Calculated properties

| Compound | Space group | Theory | Formation energy [eV per atom] |
|---|---|---|---|
| BaCaMo2O8 | I-4m2 | r²SCAN | -2.7 |